Calculated properties

rubidium iridium fluoride (RbIrF$_6$) in R$\bar{3}$m; r²SCAN; atomic volume 16.3 Å^3/atom